Cl-atom loss on electron ionization of gaseous SnFCl₂ (products: SnFCl⁺ + Cl + 2 e⁻); r²SCAN-D4//ωB97X-D3(BJ) (remark: not checked against measurements); thermodynamic threshold energy at 0 K: 12.19 eV
elementary step ScCl₃* + AlI₂* → AlClI₂* + ScCl₂* on Al/Sc-terminated Al₃Sc(111); RPBE//rev-vdW-DF2 (remark: this method puts whole depositions too far uphill); reaction energy at infinite separation of the adsorbed species: 0.65 eV
MoOCl₃* → MoCl₃* + O* on the Mo/Si-terminated (110) surface of tetragonal MoSi₂; optB88-vdW//rev-vdW-DF2 (remark: the same calculation in rev-vdW-DF2 missed its lab check; no saddle, as the path falls straight to the products); ΔE_max of the proposed path vs. adsorbed reactant: 0.68 eV; E_a,app along the proposed path (gas-phase reactant as reference): -3.89 eV
initially bare anatase TiO2(101), after replacing 3.4 O per nm² by 2 F each, 1.16 nm² cell; r²SCAN+rVV10; E_VBM − E_vac of the slab: -9.06 eV; CBM of the slab vs. vacuum: -6.31 eV
clean stepped Si(001)-2×1 with rebonded SB steps, reaction SiHCl(g) → SiHCl* (addition to dangling bonds; the Si atom bridges the two sites) at two neighbouring rebonded atoms at a step's foot (bare Si and bare Si), 4.73 nm² slab cell; r²SCAN+rVV10 (remark: a structure isn't fully relaxed; the steps were kept buckled, though a level form with spins is lower in some methods); ΔZPE of reaction (separated reactants → product): 0.12 eV
sublimation Ga2(C6H14N3)2(Et)4(s) → Ga2(C6H14N3)2(Et)4(g), molecular solid, P1̄, 1 f.u. per primitive cell; PBE0-D4//rev-vdW-DF2 (remark: the same calculation in rev-vdW-DF2 missed its lab check on differences between like compounds); magnitude of the static lattice energy (vibrations neglected): 138.3 kJ mol⁻¹; latent heat of sublimation at 298 K, estimated by subtracting 2RT from the static energy: 133.4 kJ mol⁻¹; D4 term of the sublimation energy excluding zero-point and thermal effects: 149.7 kJ mol⁻¹
monoclinic hafnium oxide, Hᵢ-Oᵢ complex, most stable configuration of each charge state; HSE06 (remark: not checked against measurements); variation in defect formation energy with Fermi level at the top of the valence band, charge state +1, isotropic volume change of -1.5%: 60 meV; variation in defect formation energy with Fermi level at the top of the valence band, charge state +1, isotropic volume change of +1.5%: -79 meV; strain-induced shift in formation energy under -2% in-plane biaxial strain on (001), q = +1, E_F = E_VBM: 102 meV; strain-induced shift in formation energy under +2% in-plane biaxial strain on (001), q = +1, E_F = E_VBM: -104 meV; formation energy relative to the unstrained crystal at -1% strain under [100] uniaxial stress, charge +1, Fermi energy at the valence band edge: -26 meV; formation energy relative to the unstrained crystal at +1% strain under [100] uniaxial stress, charge +1, Fermi energy at the valence band edge: 22 meV
pristine rhodium (111) substrate, Si atom (in C6H14NSi; bonded to N, and to 3 Rh of the surface) of reacted SiH3(NiPr2) (split into C6H14NSi (on Rh) and 3 × H (on Rh)), 1.01 nm⁻² coverage; PBEsol ΔSCF on r²SCAN+rVV10 geometries (remark: not checked against measurements; other products may be lower); chemical shift of the silicon 2p3/2 binding energy relative to silicon bound to 3 H and N in SiH₃(NiPr₂) vapour, after adding the work function that the surface has before adsorption: -1.65 eV
amorphous Ga-Zn oxide (Ga:Zn = 1:1), O atom (bonded to 3 Ga; 3.51 Å from the defect) at interstitial H (charge -1; as a hydroxyl; nearest metals Ga at 2.4 Å, Zn at 2.4 Å, Ga at 2.7 Å, Ga at 2.8 Å and Ga at 2.8 Å); r2SCAN (remark: such values missed their lab check; a learned potential made the glass; metals trap two of the electrons, and in HSE06 such forms are almost never as stable as charge +1; includes a lasting rearrangement of the glass); ¹⁷O quadrupole coupling C_Q (eQV_zz/h): 6.01 MHz; quadrupole asymmetry parameter η: 0.52
clean (101̄0) surface of wurtzite ZnO, surface Zn atom (bonded to 3 O, and to O of the adsorbate; 0.1 Å above the adsorbate-free surface's top heavy atom; one of 2 alike) beside the adsorbed product of the step MoO2Cl* → MoO2* + Cl* (earlier: MoO2Cl2 dissociates at its bond to Cl), 0.75 nm⁻² coverage; r²SCAN on r²SCAN+rVV10 geometries (remark: the product may have lower forms); ground-state q_Bader(Zn): 1.30 e; Bader charge on Zn in the core-hole state, including the charge of the hole: 1.89 e
Si(110), with one H on each top Si atom versus amorphous HfO2 with 6.7 OH per nm², initial uptake of MoO2Cl2 after the inhibitor (dimethylamino)trimethylsilane (100 Pa; a full layer wherever it stays), P_prec = 10 Pa; transition-state theory on rev-vdW-DF2//r²SCAN+rVV10 (no better than guessing on published processes) (remark: this method missed its lab check on sticking probabilities; first steps on ideal surfaces, not a film's selectivity; one patch of a glass that a learned potential made; the limits are for a further step that takes 1 s or no time; this approach missed its lab check on selectivity); lower limit of log10 of the uptake rate on H-terminated Si(110) over that on HfO2 (250 °C): -6.4; upper limit of log10 of the uptake rate on H-terminated Si(110) over that on HfO2 (250 °C): -5
slab model of the monoclinic ZrO₂ (011) surface (P21/c, free-standing, 8 cation layers), 1 substitutional (NH)_O per 38 Å² of each surface; one-shot HSE06 on r²SCAN+rVV10 orbitals and geometries (remark: not checked against measurements; sensitive to the arrangement of H; the k-mesh can miss a band edge); electron affinity from the bulk CBM, averaged over both surfaces: 1.75 eV
reaction Ir(MeCp)(chd)* → Ir(cyclo[C(CH2)CHCHCHCH])(chd)* + H* on Ir(111) precovered with 1.2 (MeCp) per nm², 1.61 nm² cell, chd: 1,3-cyclohexadiene; harmonic transition-state theory on optB88-vdW//rev-vdW-DF2 (remark: the same calculation in rev-vdW-DF2 missed its lab check on clean surfaces' barriers; may be too fast, as any rise to the separated fragments isn't counted); decadic logarithm of the forward rate coefficient in s⁻¹ at 200 °C: 3.9; decadic logarithm of the forward rate coefficient in s⁻¹ at 300 °C: 5.4; decadic logarithm of the forward rate coefficient in s⁻¹ at 400 °C: 6.5
Ni/Si-terminated NiSi(111) with one Ni atom 0.3 Å below the surface replaced by Pt, axis convention b < a < c; rev-vdW-DF2; Pt height above the topmost atoms of the clean surface: -0.18 Å; off-centre displacement of the platinum atom: 0.11 Å; distance from the platinum atom to its nearest silicon neighbor: 2.36 Å; distance from the platinum atom to its nearest nickel neighbor: 2.69 Å; AIM atomic charge q_Pt: -1.35 e; maximum host-atom displacement: 0.17 Å
the (11-20) twin boundary in WC-type MoP; r2SCAN; nearest-neighbor Mo-Mo distance (shortest): 2.96 Å; minimum Mo-P internuclear distance: 2.36 Å; nearest-neighbor P-P distance (shortest): 3.18 Å
H-terminated Ge(111), reaction Cl(g) + H* → HCl(g) (abstraction by a radical) at a surface Ge atom, 1.25 nm² slab cell; transition-state theory on r²SCAN+rVV10 (remark: this method missed its lab check on barriers); log10 k (s⁻¹) for barrier crossing from the adsorbed state, 300 °C: 10.4; log10 k (s⁻¹) for barrier crossing from the adsorbed state, 400 °C: 10.9; log10 k (s⁻¹) for barrier crossing from the adsorbed state, 500 °C: 11.2
clean (001) surface of C54-type TiSi₂, tricarbonyl(trimethylenemethane)ruthenium adsorbed on a full inhibitor layer of aniline (bound by aniline → C6H6N* + H*; 4.5 per nm²), less one molecule per cell,, lateral cell area: 1.57 nm²; optB88-vdW//r²SCAN+rVV10 (remark: not checked against measurements; the slab has a lower form); molecular adsorption energy, E(surface + molecule) − E(surface) − E(molecule): -0.83 eV
amorphous 4:2:3 indium-gallium-zinc oxide, O atom (of a hydroxyl; neighbours Zn at 2.02 Å (which has 4 O), In at 2.29 Å (6 O), Zn at 2.32 Å (5 O); H at 0.970 Å; 0.97 Å from the defect) at interstitial H (charge +1; as a hydroxyl; nearest metals Zn at 2.3 Å, Zn at 2.6 Å, Zn at 2.7 Å, In at 2.8 Å and In at 2.8 Å), 1 eV broadening applied, energy calibrant: measured ZnO peak; r²SCAN with a full core hole (remark: such values missed their lab check; a learned potential made the glass); oxygen K-edge photoabsorption onset (defined by σ reaching 0.25 Mb): 533.13 eV; center of mass of the O K-edge XAS spectrum between 528 and 548 eV: 539.18 eV; O K-edge XAS peak position (1st of 3 peaks): 535.1 eV; O K-edge XAS peak position (peak 2 of 3): 539.7 eV; O K-edge photoabsorption peak location (no. 3 of 3): 542.5 eV
clean (110) surface of molybdenum, bis(ethylcyclopentadienyl)ruthenium adsorbed on a full inhibitor layer of butanal (bound by butanal → C4H7O* + ½ H2; 5.9 per nm²), lateral cell area: 1.54 nm²; r²SCAN+rVV10; minimum C(molecule)–H(inhibitor) distance: 2.61 Å; height of the precursor's Ru relative to the undisturbed layer's topmost non-H atom: 3.2 Å; adsorbate net charge from Bader analysis: 0.00 e
quartz (silica) [P3₂21], F_O-Sn_Si complex, charge 0, spin 1/2, about C1 symmetry, nucleus: O with 1 Si at 1.59 Å and 1 Sn at 1.97 Å, 1.97 Å from the atom with the most spin; HSE06; p-orbital spin population in the atom's PAW sphere: 0.080 electrons
tungsten aluminum boride MAB phase; r2SCAN (remark: not checked against measurements); fraction of the Fermi surface area on open sheets: 92 %; contribution of closed hole sheets to the total Fermi surface area: 5 %; closed electron pocket share of the Fermi surface area: 3 %
the gas-phase dissociation FeCl3 → FeCl2 + Cl; PBE0-D3(BJ)//ωB97X-D3(BJ) (remark: not checked against measurements); bond strength (BDE, 0 K): 2.39 eV
amorphous 5:1:6 indium-gallium-zinc oxide, O atom (neighbours In at 2.15 Å (which has 6 O), In at 2.17 Å (5 O), In at 2.22 Å (6 O), Zn at 2.34 Å (5 O)), no defects, quench #1, broadening = 1 eV, energy calibrated to expt. ZnO peak; r²SCAN with half a core hole (remark: such values missed their lab check; a learned potential made the glass); oxygen K-edge photoabsorption onset (defined by σ reaching 0.25 Mb): 530.89 eV; center of mass of the O K-edge XAS spectrum between 528 and 548 eV: 538.06 eV; O K-edge XAS peak position (1st of 3 peaks): 533.0 eV; O K-edge XAS peak position (peak 2 of 3): 537.2 eV; O K-edge photoabsorption peak location (no. 3 of 3): 538.7 eV
hexagonal vanadium nitride (VN) [P6̄m2], point defect Co_V, Δμ_i ≤ 0 and vacancy E_f ≥ 0 as the only bounds on the rich limits, no limits from other compounds; PBEsol on r²SCAN geometries (remark: not checked against measurements); E_sol(Co), V-rich, μ_Co = E_bulk(Co): 3.48 eV; E_sol(Co), N-rich, μ_Co = E_bulk(Co): 0.72 eV
hexagonal YMgPd [P6̄2m], cell and coordinates from the r²SCAN meta-GGA; PBEsol; G/A (ballistic) across (0001): 0.588 ×10¹⁵ S/m²; G/A (ballistic) across (101̄0): 0.359 ×10¹⁵ S/m²; G/A (ballistic) across (112̄0): 0.359 ×10¹⁵ S/m²; G/A (ballistic) across (101̄1): 0.563 ×10¹⁵ S/m²
aqueous Si-Si cleavage reaction between HCl and the Si(SiH₃)(OH)₂-SiH₃ cluster model of silicon, microsolvated by 3 additional H2O, c(preassociated etchant) = 1 mol/L, direct path without an adduct; PBE0-D3(BJ)/SMD//B3LYP-D4 (remark: this method missed its lab check; the change with temperature is unreliable); log10(k_Eyring/s⁻¹) per bond at 80 °C with 1 mol/L pre-associated etchant: -4.5
Cl atom transfer from adsorbed Ta(CH₃)₃Cl₂ to the Si-terminated TaSi₂(101̄2) surface, leaving Ta(CH₃)₃Cl*; r²SCAN+rVV10//rev-vdW-DF2 (remark: this method puts whole depositions too far uphill); reaction energy at infinite separation of the adsorbed species: -0.23 eV
BN [F-43m], C on N's site next to a vacancy of N, charge +2, atom: N with 4 B at 1.47 to 1.64 Å, 2.5 Å from the defect; HSE06 ΔSCF on r²SCAN geometries (remark: such values missed their lab check); N 1s core-level binding energy shift from the defect-free crystal: 1.71 eV
gas-phase reaction SiH3(OiPr) → SiH2(OiPr) + H; a collision-limit estimate on r²SCAN-D4//PBE0-D3(BJ) (remark: not checked against measurements); log10 of an upper bound on the high-pressure rate constant in s⁻¹ at 200 °C: -23.6; log10 of an upper bound on the high-pressure rate constant in s⁻¹ at 300 °C: -16.5; log10 of an upper bound on the high-pressure rate constant in s⁻¹ at 400 °C: -11.6
reaction Al(CH3CH(CH2)CH3)2(CH3CH(CH3)O)* → Al(CH3CH(CH2)CH3)(CH3CH(CH3)O)* + CH3CH(CH2)CH3* on Al-terminated γ-TiAl(110); harmonic transition-state theory on rev-vdW-DF2 (remark: this method missed its lab check on barriers); decadic logarithm of the forward rate coefficient in s⁻¹ at 200 °C: 11.7; decadic logarithm of the forward rate coefficient in s⁻¹ at 300 °C: 11.9; decadic logarithm of the forward rate coefficient in s⁻¹ at 400 °C: 12.0; log10 of the reverse rate coefficient in s⁻¹ per surface site at 300 °C, for unit coverages of the reacting species: 9.5; base-10 logarithm of the reactive sticking coefficient at 300 °C: 0.0
gaseous PFBr⁻, singlet, anion of: bromofluorophosphorus; B2GP-PLYP-D3(BJ)//ωB97X-D3(BJ); electronic energy of the triplet state with respect to the singlet state: 0.20 eV
cubic MgCuSn [F4̄3m], cell and coordinates from the r²SCAN meta-GGA; HSE06 + Boltzmann transport with a constant mean free path (remark: the same calculation in r2SCAN missed its lab check); ordinary R_H at 295 K (low-field limit, negative if electron-like): 1.91 ×10⁻¹⁰ m³/C